Simulation summary

a-InGaZnO4 (low density, 5.24 g/cc), In atom (neighbours O at 2.10, 2.11, 2.16 and 2.17 Å; nearest metal In at 3.15 Å; 1.96 Å from the defect) with the most spin in its sphere at an O vacancy (charge +1; the missing O was bonded to 2 In and 1 Ga; nearest metals In at 1.9 Å, In at 2.0 Å, Ga at 2.1 Å, Ga at 2.9 Å and In at 3.5 Å) by HSE06 on r²SCAN geometries (remark: not checked against measurements; a learned potential made the glass; this method's Ga and In couplings were 30 to 70% too small in two measured radicals; the isotropic part lacks core polarization; this form is never the stable one in HSE06) => isotropic ¹¹⁵In HFCC 2588 MHz, ¹¹⁵In HFCC (smallest-magnitude principal component) 2527 MHz, intermediate-magnitude principal value of the ¹¹⁵In hyperfine tensor 2530 MHz, ¹¹⁵In hyperfine coupling tensor principal component (largest in magnitude) 2709 MHz